Calculated properties

| compound | symmetry | system | theory | remark | result |
|---|---|---|---|---|---|
| Ba3TaN3 | Cmcm | - | DFT-r2SCAN | without LO-TO splitting | ω_max(Γ) 770 cm^-1 |
| ordered Mg₀.₅Cd₀.₂₅Zn₀.₂₅Te | Cm | ε_[010] = +1.5%, uniaxial | DFT-HSE06 | - | theoretical band gap 2.28 eV |
| orthorhombic LaInO3 | Pnma | -2.25% uniaxial strain along [100], other dimensions held | DFT-r2SCAN | - | lowest Γ-point phonon frequency excluding acoustic modes (imaginary reported as negative) 75.95 cm^-1; average high-frequency dielectric constant 4.455; direction-averaged n(0) 2.111 |
| MnPdCuGe2 | I-4m2 | - | DFT-HSE06 | - | density of states within about 0.2 eV of the Fermi energy 0.274 states/eV per atom; spin polarization near the Fermi level 8.65 %; elastic stiffness c11 76.19 GPa; elastic stiffness c12 114.6 GPa; elastic stiffness c13 96.12 GPa; elastic stiffness c33 181.4 GPa |
| LaY4Au | P4/mmm | - | SevenNet-0 (machine-learned potential) | without LO-TO splitting | ω_max(Γ) 139 cm^-1 |
| ordered TiNbSe₀.₅S₀.₅ | Imma | - | rVV10 | without LO-TO splitting | ω_max(Γ) 312 cm^-1 |
| NbSSe | P3m1 | - | rVV10 | - | lowest Γ-point phonon frequency excluding acoustic modes (imaginary reported as negative) 10.89 cm^-1 |
| Ta₂NbMoC₃ | R3m | - | r2SCAN+D3(BJ)+SOC | - | volume per atom 11.9 Å³ per atom |
| KLiTe | P6̄m2 | - | SevenNet-0 (machine-learned potential) | - | formation energy -1.05 eV/atom |
| Ba2Cu2STe2 | C2/m | - | DFT-r2SCAN | doubtful | static dielectric constant κ 15.8 |
| ZnSnN₂ | R3m | - | DFT-r2SCAN | - | crystallographic density D_x 6.480 g/cc; average nearest-neighbor distance ⟨d_NN⟩ 2.041 Å; a-axis lattice constant 3.388 Å; c lattice constant 16.41 Å; mean distance d_avg of the 4 nearest atoms from the Sn site 2.088 Å |
| KMgPCl6 | P312 | +2.4% biaxial strain in the (10-10) plane | DFT-PBEsol | without LO-TO splitting | ω_max(Γ) 369 cm^-1 |
| Ti₂CuPd₅ | I4/mmm | - | WC | - | density of states within about 0.4 eV of the Fermi energy 1.120 states/eV per atom; spin polarization near the Fermi level 28.62 %; maximum site-projected spin moment 0.371 Bohr magnetons |
| CuAu-I-type MnPd | - | ε_[001] = +1%, uniaxial | PET-OMat-S (machine-learned potential) | doubtful: it relaxed to a cell whose proportions differ from the given one's by over 8% | ω_max(Γ) of the simulation cell 208.3 cm^-1; ΔE vs. the undeformed cell 0.193 meV/atom; uniaxial stress (tension positive) 0.227 GPa |
| BaPbHf₂O₆ | Imm2 | - | r2SCAN+rVV10 | - | CBM effective mass 0.42 m_e |
| BaPdP₂ | Cmcm | - | DFT-r2SCAN | - | formation energy -0.88 eV/atom |
| MgGa₂GeN₄ | I4̄2m | ε_[001] = -0.5%, uniaxial | RS-DDH | - | theoretical band gap 3.72 eV |
| GaBP₂ | P4̄m2 | ε_[001] = -0.5%, uniaxial | DFT-PBEsol | without LO-TO splitting | ω_max(Γ) 677 cm^-1 |
| ordered Sn₀.₂₅Si₀.₂₅Ge₀.₅ | P3m1 | - | DFT-r2SCAN | without LO-TO splitting | ω_max(Γ) 389 cm^-1 |
| EuPtSn₂Si | I4mm | - | HISS | without LO-TO splitting | ω_max(Γ) 374 cm^-1 |
| C11b Ti₂Pd | - | (110)-plane biaxial strain: +1.5%, cell clamped out of plane | DFT-PBEsol | - | lowest Γ-point phonon frequency excluding acoustic modes (imaginary reported as negative) 143.4 cm^-1 |
| AlBN₂ | Pm | under an applied pressure of 10 GPa | r2SCAN+rVV10 | - | lowest Γ-point phonon frequency excluding acoustic modes (imaginary reported as negative) 445.8 cm^-1; isotropic average of the lattice thermal conductivity tensor at 300 K 155.5 W/mK; phonon thermal conductivity κ_ph in the plane normal to c at 300 K 165.3 W/mK; mean phonon thermal conductivity κ_ph at 300 K, excluding phonon-isotope scattering 160.0 W/mK |
| ordered Ba₀.₅Sr₀.₅PtGe₃ | Amm2 | ε_[001] = -0.5%, uniaxial | SOGGA | - | volume per atom 20.4 Å³ per atom |
| CsKAg2ZrS4 | P2 | +1.2% biaxial strain in the (010) plane | r2SCAN+D3(BJ)-ATM | - | ΔE vs. the undeformed cell 1.403 meV/atom; average in-plane normal stress (+ tensile, − compressive) 0.662 GPa |
| MgCeCo2P2 | P-3m1 | - | DFT-r2SCAN | - | density of states within about 0.2 eV of the Fermi energy 0.939 states/eV per atom; Hill shear modulus 79.77 GPa; isotropic Young's modulus in the Voigt–Reuss–Hill (VRH) scheme 200.1 GPa; elastic stiffness c11 248.2 GPa; elastic stiffness c12 93.70 GPa; elastic stiffness c13 73.69 GPa |
| GaVO₄ | Cmcm | - | DFT (LDA) | - | m_h* (harmonic average over directions) 1.690 m_e; Hill shear modulus 61.03 GPa; isotropic Young's modulus in the Voigt–Reuss–Hill (VRH) scheme 154.4 GPa; Poisson's ratio (Voigt–Reuss–Hill average) 0.265; aggregate compressional wave velocity V_P 6.450 km s⁻¹ |
| ScBiSe | I4/mmm | - | DFT-HSE06 | doubtful: the k-mesh, or the interpolation on it, may be too coarse | density of states within about 0.2 eV of the Fermi energy 0.050 states/eV per atom |
| Hf₃PtS₇Te | R3m | - | MS-PBEl | - | m_h* (harmonic average over directions) 1.148 m_e |
| CaZn₂Al₂ | I4/mmm | - | SevenNet-0 (machine-learned potential) | - | volume per atom 19.6 Å³ per atom |
| ordered Zr₀.₅Ti₀.₅PtSi | P4̄m2 | biaxially strained by -2.4% in the (100) plane | r2SCAN+D3(BJ) | doubtful | average high-frequency dielectric constant 15.63; direction-averaged n(0) 3.954 |
| ordered Hf₀.₅Zr₀.₅Mo | P4/mmm | - | TPSS | - | density of states within about 0.2 eV of the Fermi energy 1.661 states/eV per atom; mean Fermi velocity ⟨v_F⟩ 4.016 10⁵ m/s |
| CsAgSi2 | P42/mmc | - | AM05 | doubtful: it relaxed to a cell whose proportions differ from the given one's by over 8% | volume per atom 53.0 Å³ per atom |